Computed values

intermetallic Cu3Al2 (P-3m1) by r²SCAN -> ΔE_f -0.15 eV atom⁻¹ [experiment: Cu3Al2 (phase not stated): formation enthalpy -26.2 kcal/mol (298 K)]
Al7Ge2Se6Si5 (P3m1) by GGA-PBEsol -> magnetic moment 0.00 Bohr magnetons per atom
rhodium boride (Rh2B) (Pbcn) by r²SCAN -> ΔE_f -0.27 eV atom⁻¹
ZrNb2 (P63/mmc) by r²SCAN+D4 -> magnetic moment 0.00 Bohr magnetons per atom
intermetallic ScZrTc4 (F-43m) by r²SCAN -> bulk modulus B 214 GPa
(ClF2)(AsF6) (C2/c) by the Bethe-Salpeter equation for an X-ray absorption spectrum (on r²SCAN's bands) -> Bethe–Salpeter Cl 1s photoabsorption cross section at the lowest-energy peak 1.12 Mb
Ag2HgS3SiTe (Cm) by G₀W₀@r²SCAN, with spin-orbit coupling where it matters, averaged at 300 K, over all directions -> mean G₀W₀ electron effective mass 0.22 m₀
intermetallic Sc2TaPt9 (P4/mmm) by Eliashberg theory (on r²SCAN's linear response, with PBEsol's spin-orbit correction) -> Sommerfeld coefficient γ (r2SCAN, SOC-corrected where applicable) 9.59 mJ/(mol K²), superconducting transition temperature from anisotropic Eliashberg theory in r2SCAN, including any correction for spin-orbit coupling 0.0 K, λ 0.13, isotropic Eliashberg T_c 0.0 K, product λ⟨ω²⟩ of EPC constant and mean square phonon frequency in r2SCAN, with any SOC correction 30 meV², r2SCAN logarithmically averaged phonon energy ħω_log, with the spin-orbit coupling correction if any 12.5 meV
intermetallic HfZnGa2 (P4/mmm) by r²SCAN -> atomic volume 16.1 Å3/atom
MoTc2Si (P4/mmm), (311) surface by GGA-PBEsol -> surface formation energy 2.73 J/m²
KVMoO6 (Cm) by r²SCAN+rVV10 -> crystallographic density D_x 3.64 g/cm3, formation energy ΔE_cp relative to the most competing phases 71 meV/atom, E_coh 5.53 eV atom⁻¹
calcium magnesium antimonide (CaMg2Sb2) (P-3m1) by r²SCAN -> shear modulus G 30 GPa, Young's modulus (Y) 72 GPa
lithium gallium nitride (Li5GaN4) (I-4m2) by r²SCAN -> crystallographic density D_x 2.76 g/cm3, formation energy ΔE_cp relative to the most competing phases 85 meV/atom, E_coh 3.46 eV atom⁻¹
AlAsCdGe3SSi3 (001) (Cm) by r²SCAN (remark: may be polar) -> surface formation energy 1.06 J/m²
scandium titanium carbide (ScTi4C5) (I4/m) by r²SCAN -> bulk modulus B 238 GPa
intermetallic Ni3InSn2 (P6/mmm) by r²SCAN -> shear modulus G 59 GPa, Young's modulus (Y) 153 GPa